Computed values

BaCaGe (Pnma)
functional: DFT (r2SCAN)
energy separation ΔE to the next valence band: 0.05 eV

Pr2ZrS5 (No. 62)
functional: DFT (r2SCAN)
energy separation ΔE to the next valence band: 0.26 eV